| Formula | Symmetry | System | Theory | Remark | Hole effective mass (harmonic mean over directions) [m0] |
|---|---|---|---|---|---|
| ZrSiC$_{2}$ | No. 160 | +1.6% uniaxial deformation along [0001], cell otherwise fixed | rSCAN | - | 0.778 |
| ZrAl$_{2}$SrO$_{6}$ | No. 155 | at 4 GPa | GGA-PBE | doubtful | 1.944 |
| Hf$_{2}$ScNaO$_{6}$ | No. 121 | at 16 GPa | optB88-vdW | - | 1.228 |
| SnTiSr$_{2}$O$_{6}$ | No. 123 | - | r²SCAN | doubtful | 1.139 |